- MgCdZnO$_3$ (P3m1): HSEsol calculated widest band gap in the vicinity of the Fermi level 1.540 eV, calculated gap between the highest occupied and lowest unoccupied levels 1.540 eV